DFT results

With rev-vdW-DF2//r²SCAN+rVV10, we obtain for the reaction HfCp(OMe)3 → C8H13HfO3* + H* (by C-H scission; HfCp(OMe)3 = (cyclopentadienyl)trimethoxohafnium) at a full inhibitor layer of acetic acid (bound by AcOH → C2H3O2* + ½ H2; 7.4 per nm²) on clean tungsten (110) surface (slab cell with a surface area of 1.48 nm²) (remark: not checked against measurements; the inhibitors move aside, over an unknown barrier) a transition-state energy referenced to the reactants at infinite separation of 2.62 eV, a transition-state energy relative to the adsorbed state of 3.09 eV, a ΔETS, inhibited minus uninhibited surface, each at its best site of 5.29 eV and an E(adsorbed products) − E(separated reactants) of 2.17 eV.
With ωB97M-V//r²SCAN+rVV10, we obtain for the reaction O-[C3H9Si]* + ZnEt2 → O-ZnEt* + [C3H9Si]Et (ZnEt2 = diethylzinc) at a full inhibitor layer of (dimethylamino)trimethylsilane (bound by SiMe3(NMe2) + H* → SiC3H9* + C2H7N; 2.8 per nm²), less one molecule per cell, on a-SiO2 (4.1 OH/nm²) (slab cell with a surface area of 1.45 nm²) (remark: not checked against measurements; one patch of a glass that a learned potential made; the slab has a lower form) a transition-state energy referenced to the reactants at infinite separation of 1.40 eV, a transition-state energy relative to the adsorbed state of 2.24 eV, an E(adsorbed products) − E(separated reactants) of -0.54 eV and a reaction energy from the separated reactants to the separated products of 0.10 eV.
Calculations on the reaction O-H* + MoCl5 → O-MoCl4* + HCl at a full inhibitor layer of aniline (bound by aniline + OH* → C6H6N* + H2O; 4.5 per nm²), less one molecule per cell, on a-Al2O3 (7.2 OH/nm²) (slab cell with a surface area of 1.11 nm²) with r²SCAN+rVV10 (remark: not checked against measurements; a surface atom is drawn up, over an unknown barrier; an unconfirmed saddle; one patch of a glass that a learned potential made; the slab has a lower form) yield a transition-state energy referenced to the reactants at infinite separation of 1.17 eV, a transition-state energy relative to the adsorbed state of 1.92 eV and a ΔETS, inhibited minus uninhibited surface, each at its best site of 2.48 eV.
With rev-vdW-DF2//r²SCAN+rVV10, we obtain for the reaction O-H* + Hf(MeCp)2Me(OMe) → O-Hf(MeCp)2Me* + MeOH (Hf(MeCp)2Me(OMe) = methoxo(methyl)bis(methylcyclopentadienyl)hafnium) at a full inhibitor layer of butylphosphonic acid (bound by BuPO3H2 + OH* → PC4H10O3* + H2O; 3.3 per nm²), less one molecule per cell, on amorphous HfO2 with 6.7 OH per nm² (1.19 nm² cell) (remark: not checked against measurements; from a constrained structure, not a true saddle; one patch of a glass that a learned potential made) a transition-state energy referenced to the reactants at infinite separation of -0.09 eV, a transition-state energy relative to the adsorbed state of 0.95 eV and a ΔETS, inhibited minus uninhibited surface, each at its best site of 0.40 eV.